First-principles data

* the reaction MoF6(g) + 3 SiH4(g) → Mo(s) + 3 SiF2(g) + 6 H2(g): rev-vdW-DF2 (remark: this method missed its lab check, putting depositions too far uphill) electronic reaction energy ΔEr -1.85 eV, reaction free energy at 200 °C with each gas at 1 bar -5.39 eV, reaction free energy at 300 °C with each gas at 1 bar -6.06 eV, reaction free energy at 400 °C with each gas at 1 bar -6.74 eV